Computed values

Rb₃AgPu₂O₉ (space group P3̄m1, #164) was studied in r²SCAN+U, where its energy above hull equals 68 meV/atom and its density equals 6.95 g/cm³.